First-principles data

bilayer of GaSe-type GaInS2 (S-In-Ga-S from the bottom) on GaSe midway between AbbA BccB and AbbA CaaC stacking, sites lettered from the bottom, anions in capitals, strained to a common lattice
functional: r2SCAN+rVV10
remark: not checked against measurements
energy relative to AbbA BccB stacking: 13.17 meV per unit cell
interlayer spacing between the facing atomic planes: 3.303 Å
electrostatic potential step (vacuum above minus below): 331.4 mV

a parallel bilayer of GaSe-type AlSe on GaSe midway between AbbA BccB and AbbA CaaC stacking, sites lettered from the bottom, anions in capitals, strained to a common lattice
functional: r2SCAN+rVV10
remark: not checked against measurements
energy relative to AbbA BccB stacking: 12.77 meV per unit cell
interlayer spacing between the facing atomic planes: 3.456 Å
electrostatic potential step (vacuum above minus below): 29.2 mV

bilayer of GaSe-type GaInTe2 (Te-Ga-In-Te from the bottom) on GaSe-type GaInTe2 (Te-In-Ga-Te from the bottom) midway between AbbA BccB and AbbA CaaC stacking, sites lettered from the bottom, anions in capitals
functional: optB86b-vdW
remark: not checked against measurements; sensitive to the choice of valence shells
energy relative to AbbA BccB stacking: 24.20 meV per unit cell
interlayer spacing between the facing atomic planes: 3.488 Å

bilayer of GaSe-type Ga2SSe (Se-Ga-Ga-S from the bottom) on GaS in AbbA CaaC stacking, sites lettered from the bottom, anions in capitals, strained to a common lattice
functional: rev-vdW-DF2
remark: not checked against measurements; sensitive to the choice of valence shells
energy relative to AbbA BccB stacking: -3.16 meV per unit cell
interlayer spacing between the facing atomic planes: 3.181 Å

bilayer of GaSe-type In2SSe (Se-In-In-S from the bottom) on GaSe-type In2SSe (S-In-In-Se from the bottom) midway between AbbA BccB and AbbA CaaC stacking, sites lettered from the bottom, anions in capitals
functional: LDA
remark: not checked against measurements
energy relative to AbbA BccB stacking: 18.55 meV per unit cell
interlayer spacing between the facing atomic planes: 3.043 Å

midpoint structure between the AbbA BccB and AbbA CaaC registries of R-stacked bilayer GaS, at -2% biaxial strain, sites lettered from the bottom, anions in capitals
functional: LDA
remark: not checked against measurements
energy relative to AbbA BccB stacking: 11.55 meV per unit cell
interlayer spacing between the facing atomic planes: 3.173 Å